Calculated properties

r2SCAN predicts that Nd2Mn3Cu9As7 (P-6) has a states at the Fermi level of 0.084 per eV per atom.

r2SCAN predicts that CaPd6Ag6 (Immm) has a states at the Fermi level of 0.35 per eV per atom.

r2SCAN gives HfTiAs2Te2 (Imm2) a states at the Fermi level of 0.12 per eV per atom.

r2SCAN gives La4Pd12Au (Im-3m) a states at the Fermi level of 0.25 per eV per atom.